## Sn(NMe2)4 adsorbed on α-quartz SiO2(0001) with 9.7 geminal silanols per nm², coverage 0.70 per nm², intact
RPBE-D3//r2SCAN+rVV10 results
remark: the same calculation in r2SCAN+rVV10 missed its lab check; at best metastable, as a reacted form is lower in r2SCAN+rVV10
adsorption energy, negative when adsorption is favourable: -0.88 eV